First-principles data

When Sc3MgO in No. 47 is calculated with r2SCAN, the volume per atom is 18.6 Å³ per atom.